Calculated properties

Task: estimate the DFT-r2SCAN result for an O atom (bonded to 3 Ga; 2.76 Å from the defect) at an O vacancy holding one H (charge -1; as H on metal; the missing O was bonded to 1 In and 2 Ga; nearest metals Ga at 1.6 Å, In at 2.3 Å, Ga at 2.6 Å, Zn at 3.5 Å and Ga at 3.5 Å) in InGaZnO₄ (amorphous, low density, 5.53 g/cm³) (remark: such values missed their lab check; a learned potential made the glass; metals trap two of the electrons, and in HSE06 such forms are almost never as stable as charge +1; includes a lasting rearrangement of the glass).
Answer: nuclear quadrupole coupling constant C_Q of ¹⁷O 5.42 MHz and quadrupole asymmetry parameter η 0.09